substitutional C on an O site with added H near the amorphous Al2O3/amorphous InGa3Zn2O8 interface, z = 5.9 Å into amorphous InGa3Zn2O8, with z = 0 at interface 1 / DFT (r2SCAN) (remark: one site in one model; shallow levels aren't counted; the passivant doesn't stay bonded at the defect; includes a wider rearrangement of the stack; its depth differs with its charge) / stable charge across the gap of amorphous InGa3Zn2O8: 7 e